First-principles data

Calculations on gaseous BMeF⁻ (singlet, anion of: fluoro(methyl)boron) with ωB97X-D3(BJ) yield a distance between the boron and carbon atoms of 1.621 angstrom, a distance between the boron and fluorine atoms of 1.393 angstrom and a θ_C-B-F of 106 °.